We ran DD-PBE0 on HSE06 geometries on a nearest-neighbor Zr_Hf–Oᵢ pair in m-hafnium dioxide (charge +1, spin 1/2, about C1 symmetry, nucleus: Hf with 8 O at 2.04 to 2.78 Å, 2.78 Å from the atom with the most spin) (remark: this charge is never the stable one) and found that its Voronoi spin population of the atom is -0.003 electrons.

When the reaction Ir(cod)(Cp)* → Ir(cyclo[CCHCHCHCH])(cod)* + H* on Ir(111) precovered with 7.4 O per nm² (1.61 nm² cell, cod: 1,5-cyclooctadiene) is calculated with harmonic transition-state theory on r2SCAN+rVV10//rev-vdW-DF2 (remark: the same calculation in rev-vdW-DF2 missed its lab check on clean surfaces' barriers; the barrier may be too high, as the path starts above the reactants' lowest state; may be too fast, as any rise to the separated fragments isn't counted), the log10(k1/s⁻¹), forward step, T = 200 °C is 6.2, the log10(k1/s⁻¹), forward step, T = 300 °C is 7.4 and the log10(k1/s⁻¹), forward step, T = 400 °C is 8.3.